Calculations on La2YSbP (Pmc21) with DFT-HSE06 yield a theoretical bandgap energy of 0.0 eV.